Computed values

Ti3SnO8 [P3m1] was studied in GGA-PBEsol (remark: doubtful: the cell and its end members may not have kept one structure), where its mixing enthalpy with respect to P63/mmc TiO2 and P63/mmc SnO2 equals -15.03 meV per atom.